First-principles data

[AM05] ordered Sr₀.₈Ca₀.₂O (I4/m, No. 87) (remark: doubtful: it includes the strain energy of another functional's geometry): formation energy from the elements = -2.73 eV per atom
[DFT-PBEsol] MnIr₃Al₂ (P4/mmm, No. 123) (remark: not the ground state): formation energy from the elements = -0.66 eV per atom